First-principles data

Compound & Space group & System & Method & Minimum optical phonon frequency ω$_{min}$ at the Γ point (imaginary modes negative) [cm⁻¹] \\
\hline
Ta$_4$W & R$\bar{3}$m & ε = -4.5% along [11$\bar{2}$0], all other strain components zero & EAM (force field) & 114.1 \\